DFT results

* LaNiZn (space group P-62m), (10-10) surface, 6.3 Å film: DFT (LDA) near-Fermi-level density of states (DOS, window half-width ≈ 0.2 eV) 0.909 states/eV per atom
* Pd4S (space group P-421c), (001) surface, 5.5 Å film: DFT-PBEsol near-Fermi-level density of states (DOS, window half-width ≈ 0.2 eV) 0.810 states/eV per atom